{"formula": "rutile CrO2", "sg": "P42/mnm, No. 136", "lab value": "cohesive energy = 5.16 eV per atom", "xc": "r2SCAN", "cohesive energy [eV per atom]": 5.23}